Calculations on inverse spinel diiron nickel tetraoxide [#74] with Slack's formula on r2SCAN+U's elastic constants yield a lattice thermal conductivity at 300 K from the Slack model of 6.2 W m-1 K-1. Measurements on NiFe2O4 (inverse spinel, Fd-3m) find a thermal conductivity of 3.8 W/(m K) (298 K, approximate value).